Simulation summary

amorphous Ga-Zn oxide (Ga:Zn = 5:1), O atom (neighbours Ga at 1.91 Å (which has 4 O), Ga at 1.93 Å (4 O), Ga at 2.00 Å (4 O); 2.1 Å from the defect) at an O vacancy (charge +2; the missing O was bonded to 3 Ga; nearest metals Ga at 1.9 Å, Ga at 2.8 Å, Ga at 2.9 Å, Ga at 3.1 Å and Ga at 3.6 Å), 1 eV broadening, energy scale calibrated to ZnO's measured peak
functional: r2SCAN with half a core hole
remark: such values missed their lab check; a learned potential made the glass; includes a lasting rearrangement of the glass
onset of the O K-edge absorption (where the cross-section reaches 0.25 Mb): 532.58 eV
centroid of the O K-edge absorption (over 528 to 548 eV): 538.81 eV
peak energy of the O K-edge absorption (1st of 2 peaks): 534.2 eV
peak energy of the O K-edge absorption (2nd of 2 peaks): 541.8 eV

MgO in Fm-3m, Al on Mg's site next to Sc on Mg's site, charge +1, spin 1/2, about C2v symmetry, nucleus: Sc with 6 O at 2.13 to 2.20 Å, part of the defect and with the most spin
functional: PBEsol on HSE06 geometries
remark: not checked against measurements
quadrupole coupling eQVzz/h of ⁴⁵Sc: 2.57 MHz

α-cristobalite SiO$_2$(101) with a single-silanol density of 4.9 nm⁻², band of the O-H stretch of hydrogen-bonded OH bonded to Hf (one mode per cell) at the reacting site before the step O-Hf(C5H5)(NMe2)(OH)* + H2O → O-Hf(C5H5)(OH)2* + HNMe2 (earlier: HfCp(NMe2)3 binds at O-H and loses NMe2 as HNMe2, then H2O replaces the grafted group's NMe2 with OH, releasing HNMe2), simulation cell of 1.6 nm²
functional: rev-vdW-DF2
remark: such values missed their lab check in r2SCAN+rVV10
harmonic wavenumber: 3525 cm-1

CH$_2$CCH* dissociation to CH$_2$C* + CH* on Ni$_2$Al$_3$(10$\bar{1}$1)-Al
functional: rev-vdW-DF2
remark: a much lower path may exist
C-C distance in the transition state (breaking bond): 2.05 Å
magnitude of the transition state's imaginary frequency (rigid slab): 250 cm-1
net Bader charge on the adsorbate in the transition state: -3.52 e
zero-point correction to the forward barrier: -0.09 eV

ScAl in Pm-3m, Au on Al's site
functional: r2SCAN meta-GGA
Bader charge of Au: -2.04 e
magnetic moment of Au: 0 μB
relaxation volume: 3.7 Å³
shortest Au-Sc distance: 2.70 Å
shortest Au-Al distance: 3.11 Å

polar orthorhombic (Pca21) Hf0.5Zr0.5O2 with Ce on 12.5% of the cation sites, (111) film at 0% biaxial strain, one quasi-random Hf14Zr14Ce4O64 cell, uniform polarization reversal with oxygen crossing the cation planes, through Pbcm
functional: r2SCAN+rVV10
remark: this method missed its lab check; real films switch at far lower fields
intrinsic coercive field from the path's steepest slope (forward): 14.5 MV/cm
intrinsic coercive field from the path's steepest slope (backward): 14.7 MV/cm

polar orthorhombic ZrO$_2$ (space group Pca2_1) with 3.12% of the cations replaced by Si and 3.12% by Ti, zero external stress, one special quasi-random Zr$_{30}$SiTiO$_{64}$ cell, domain-wall-free switching with interchange of the spacer and polar layers
functional: r2SCAN+rVV10
remark: not checked against measurements; the polar phase is strongly distorted; the path passes a structure below both polar states
switching barrier: 0.7 meV per formula unit

HCN* dissociation to CH* + N* over N-precovered (12.1 nm⁻²), Si-terminated tetragonal WSi$_2$(112), A = 1.24 nm²
functional: harmonic transition-state theory on optB88-vdW//rev-vdW-DF2
remark: the same calculation in rev-vdW-DF2 missed its lab check on clean surfaces' barriers; the layer has a lower arrangement that the search missed; the barrier may be too high, as the path starts above the reactants' lowest state; the saddle has no imaginary mode on a rigid slab; the surface itself rearranges; counts from the reactant's rearranged layer; the top may be too high, as its layer is in a higher form than the reactant's; may include a further rebuilding of the surface; a lower path, on which other bonds change too, may exist; the barrier may be too low, as DFT didn't follow the whole path; any barrier to entering the layer is left out
log10 of the reaction probability per collision from the gas (300 °C, if the layer doesn't block it): -1.8

Si(100)-(2×1), with one OH and one H on each dimer, and every OH on the same side of the row, then modified (OH replaced by F: 0.8 per nm²), recoil ejection of SiF from the surface, kick along the outward normal to the group SiF as a whole, which has 3 Si-Si bonds to the surface and whose Si lies 2.11 Å below the highest atom, 1.18 nm² cell at 0 K
functional: r2SCAN molecular dynamics
remark: not checked against measurements
outward kinetic energy left to the SiF once it has escaped (estimated after a recoil of 8.701 eV): 0.35 eV
outward kinetic energy left to the SiF once it has escaped (estimated after a recoil of 9.253 eV): 1.05 eV

Cl on O's site in amorphous Ga-Zn oxide (Ga:Zn = 1:1), at an O site originally bonded to Ga at 1.84 Å, Ga at 1.86 Å, Zn at 1.94 Å
functional: HSE06 (relaxed in HSE06)
remark: a learned potential made the glass; not checked against measurements; one site in one model; one of its charges may have a lower form; includes a lasting rearrangement of the glass
transition level below conduction band (+1/-1): -0.24 eV

gas-phase ligand metathesis of bis(cyclopentadienyl)dihydridomolybdenum with TiCl$_4$ giving chlorobis(cyclopentadienyl)hydridomolybdenum and TiHCl$_3$
functional: ωB97X-D3(BJ)
reaction entropy at 298 K and 1 bar: 18.7 J/(mol K)
zero-point contribution to the reaction enthalpy: -1.8 kJ/mol

W in Im$\bar{3}$m, [0$\bar{1}$1] step (for a miscut toward (100)) on the (211) surface, no reconstruction, monolayer-high
functional: LDA on rescaled PBEsol geometries
remark: the same calculation in r2SCAN+rVV10 missed its lab check; depends on the convention for the terraces' area, here their perpendicular projection
step formation energy per length (extrapolated to an isolated step from terraces 4.6 to 15.5 Å wide): 151.2 meV/Å

formation of [WO(C4H4O6)(OH)(H2O)] from [WO(OH)3(H2O)2] and C4H6O6 in aqueous solution with release of 3 H2O, ligand, in any protonation state: L-tartrate
functional: ωB97M-V/SMD//B3LYP-D4 with 12 explicit outer waters
remark: not checked against measurements, and ωB97M-V/SMD's mean absolute error on binding constants is 2.5 log units
log10 of the equilibrium constant at 25 °C: 3.5
standard Gibbs energy of reaction at 25 °C: -20.0 kJ/mol

reaction SiH3N(CH3)2* → N(CH3)2* + SiH3* on Si-terminated IrSi(011) (axes b < a < c) precovered with 7.6 Cl per nm², A = 1.57 nm²
functional: r2SCAN+rVV10//rev-vdW-DF2
remark: the same calculation in rev-vdW-DF2 missed its lab check on clean surfaces' barriers; the layer rearranges into a higher form than its reference, and a lower one may exist
energy of the transition state relative to the gas-phase reactant: 1.55 eV

W atom inserted into amorphous HfAl$_2$O$_5$, charge q = +4, average of all cells
functional: PBEsol on r2SCAN geometries
remark: not checked against measurements; a learned potential made the glass; a saddle is unconfirmed; a lower path may be missing
barrier to migrate 10 Å from its lowest site: 6.17 eV

Cu diffusion along the Σ7 (0001) twist grain boundary in hcp Ru
functional: RPBE
remark: the same calculation in r2SCAN missed its lab check
activation energy including any defect formation (along [3-1-20]): 3.20 eV
activation energy including any defect formation (along [-15-40]): 3.20 eV
activation energy in the easiest direction minus the bulk's: -1.23 eV
activation energy in the easiest direction minus the bulk's, plus the segregation energy: -1.78 eV

Pd in place of one Mo atom in the top plane of the stepped Mo(321) surface
functional: r2SCAN+rVV10 on rescaled rev-vdW-DF2 geometries
remark: the same calculation in rev-vdW-DF2 missed its lab check on pure metals
substitution energy (Pd taken from solid Pd, Mo returned to solid Mo): -0.77 eV
segregation energy (from the like site 4.0 Å deep, negative if this site is favored): -1.67 eV

missing O atom with 2 H atoms added, near the boundary of amorphous HfO$_2$ on amorphous SiO$_2$, in the amorphous HfO$_2$, 2.7 Å away from interface 1
functional: r2SCAN meta-GGA
remark: one site in one model; a metastable level in HSE06; the passivant doesn't stay bonded at the defect; the same calculation in HSE06 missed its lab check
transition level above valence band of amorphous HfO2 (+4/+3): 3.16 eV

Ta$_2$N in P$\bar{3}$1m, B bound to the N vacancy, most stable of the nonequivalent N vacancy sites
functional: r2SCAN meta-GGA
remark: not checked against measurements; the lowest interstitial has a host atom off its site, which may take a high barrier to reach; in the undisturbed crystal it would dissolve less, bind to vacancies more strongly and perhaps move faster
log10 of the vacancies per host atom needed to trap half of the B (100 °C): -29.5
log10 of the vacancies per host atom needed to trap half of the B (400 °C): -16.2
log10 of the vacancies per host atom needed to trap half of the B (800 °C): -10.1

nitrided SiO2 on the polar faces of 4H-SiC, C atom (bonded to 4 Si at 1.94 to 1.96 Å; 1.2 Å from the defect's centre; 0.6 Å into the 4H-SiC from the interface at the C face (000-1) of 4H-SiC) at an O vacancy (charge 0; 0.6 Å into the amorphous SiO2 from the interface at the C face (000-1) of 4H-SiC) in a stack
functional: HSE06 hybrid DFT
remark: one small model of the interface; a lower structure may be missing
intrinsic-atomic-orbital (IAO) charge of C (ground state): -1.06 e

amorphous oxide of In and Zn in the atomic ratio 5:1, O atom (bonded to 3 In; 2.88 Å from the defect) at interstitial H (charge -1; as a hydroxyl; nearest metals In at 2.7 Å, In at 2.7 Å, In at 2.9 Å, In at 3.3 Å and In at 3.3 Å)
functional: r2SCAN meta-GGA
remark: not checked against measurements; a learned potential made the glass; metals trap two of the electrons, and in HSE06 such forms are almost never as stable as charge +1; includes a lasting rearrangement of the glass; without the cell's charged background, about 0.2 eV higher per unit of positive charge; with the core hole its sign may differ
initial-state O 1s binding-energy shift (relative to its element's mean in the defect-free film): -0.32 eV
initial-state O 1s binding-energy shift (relative to the same atom without the defect): -0.04 eV

Cu in Fm$\bar{3}$m, Ru-Ti complex formed by replacing two Cu atoms with one Ru and one Ti, 108-site cell, d$_{pair}$ = 2.34 Å, site-to-site distance 2.53 Å, 4 host neighbors in common
functional: r2SCAN meta-GGA
shortest Ti-Cu distance: 2.58 Å
displacement of Ti off the lattice site: 0.11 Å

ferroelectric LiTaO$_3$ in R3c, $\mathrm{Fe_{Ta}}$
functional: r2SCAN meta-GGA
Bader charge of the Fe atom (defect charge +5): 1.92 e
Bader charge of the Fe atom (defect charge +4): 1.91 e
Bader charge of the Fe atom (defect charge +2): 2.01 e
Bader charge of the Fe atom (defect charge +1): 2.00 e
Bader charge of the Fe atom (defect charge 0): 2.00 e
Bader charge of the Fe atom (defect charge -2): 1.90 e

gaseous TiCl3(NC4H8), name: trichloro(pyrrolidino)titanium
functional: binary-encounter-Bethe (BEB) theory on G0W0 levels//ωB97X-D3(BJ)
remark: not checked against measurements
total electron-impact ionization cross section at 10 eV: 0.0559 Å²
total electron-impact ionization cross section at 12 eV: 0.476 Å²
total electron-impact ionization cross section at 15 eV: 3.69 Å²
total electron-impact ionization cross section at 20 eV: 9.81 Å²
total electron-impact ionization cross section at 30 eV: 18.4 Å²
total electron-impact ionization cross section at 50 eV: 25.2 Å²

F-terminated m-HfO$_2$($\bar{1}$11) (18.3 F nm⁻²), ligand transfer F* + SiHCl(CH3)2 → H* + SiFCl(CH3)2, which hands H to a top Hf atom (originally bonded to 5 F and 3 O), cell area 1.31 nm²
functional: transition-state theory on r2SCAN+rVV10
remark: this method missed its lab check on barriers; the products lie above the transition state; the starting site has a lower form; the surface is metastable, as it has a lower form
log10 of the rate of crossing the barrier in s⁻¹ (from the gas at 1 Torr, per free site, 150 °C): -7.3
log10 of the rate of crossing the barrier in s⁻¹ (from the gas at 1 Torr, per free site, 250 °C): -6.0
log10 of the rate of crossing the barrier in s⁻¹ (from the gas at 1 Torr, per free site, 350 °C): -5.1
log10 of the rate constant of crossing the barrier in s⁻¹ (from the adsorbed state, 150 °C): -1.9
log10 of the rate constant of crossing the barrier in s⁻¹ (from the adsorbed state, 250 °C): 0.6
log10 of the rate constant of crossing the barrier in s⁻¹ (from the adsorbed state, 350 °C): 2.4

isolated slab with 6 metal-atom layers built from bulk P21/c ZrO$_2$ in the (010) orientation, replacement of 3 O by 2 N at an areal density of 1 per 27 Å² on each face
functional: r2SCAN+rVV10
remark: not checked against measurements
effective coordination number in cation layer 2 (counted from the surface, mean of both faces): 6.9

reaction Zr(CH3O)(MeCp)2(CH2)* → Zr(CH3O)(MeCp)2* + CH2* on Si-terminated ZrSi2(021) (axes c < a < b)
functional: harmonic transition-state theory on RPBE//rev-vdW-DF2
log10 of the forward rate constant in s⁻¹ (200 °C): 2.8
log10 of the forward rate constant in s⁻¹ (300 °C): 4.5
log10 of the forward rate constant in s⁻¹ (400 °C): 5.7
log10 of the backward rate constant in s⁻¹ (300 °C, per site at unit coverages): 8.6

reaction SiH2Cl2* → SiH2Cl* + Cl* on Si-terminated C54-TiSi2(111) precovered with 3.9 (Cp) per nm², A = 1.82 nm²
functional: RPBE//rev-vdW-DF2
remark: the layer has a lower arrangement that the search missed; the barrier may be too high, as the path starts above the reactants' lowest state; only an estimate, as no saddle converged; it binds differently on the clean surface; the clean surface's cell may differ in width; the clean surface's value is doubtful; further bonds break past the saddle
energy of the transition state less that on the clean surface, both relative to the gas: 1.17 eV

amorphous oxide with a metal composition of In:Ga:Zn = 3:1:1, O atom (bonded to 1 In and 2 Ga; 2.83 Å from the defect) at an O vacancy (charge +2; the missing O was bonded to 2 In and 1 Ga; nearest metals Ga at 1.8 Å, In at 2.0 Å, In at 2.5 Å, In at 3.4 Å and Zn at 3.5 Å)
functional: HSE06 on r2SCAN geometries
remark: such values missed their lab check; a learned potential made the glass; includes a lasting rearrangement of the glass; the sign means little, as η is near 1
quadrupole coupling C_Q of ¹⁷O: -2.85 MHz

O interstitial near the interface of noncrystalline SiO$_2$ on noncrystalline InGaZnO$_4$ (model 2), 1.9 Å inside a-SiO$_2$ from interface 2, coordinated by 1 O (q = +1) or by 1 In and 1 Si (q = -2)
functional: HISS
remark: one site in one model; includes a wider rearrangement of the stack; the defect moves or rebonds away from this site; not converged with the cell's size; the same calculation in HSE06 missed its lab check
transition level above valence band of amorphous InGaZnO4 (0/-2): 1.92 eV

tetragonal BaTiO$_3$, $\mathrm{Ce_{Ba}}$, Δμ$_i$ = 0 for all elements, relative to the elemental phases
functional: r2SCAN with HSE06 band edges
remark: the perfect host is probably unstable at 0 K; not checked against measurements
formation energy with Fermi level in mid gap: -2.65 eV
most stable charge with Fermi level in mid gap: 2 e

GaAs in F$\bar{4}$3m, bismuth on the arsenic sublattice at the As core of a vacancy-type Frank partial, partial with b = 1/3⟨111⟩ bounding a (111) stacking fault, ξ ∥ ⟨110⟩, lowest-energy core of those found, 1 defect per 16.0 Å of line length
functional: dielectric-dependent r2SCAN hybrid on r2SCAN geometries
remark: the same calculation in r2SCAN missed its lab check in Si; the clean core has a lower form, which was corrected for
binding energy to the dislocation (positive if they attract, charge 0): 0.82 eV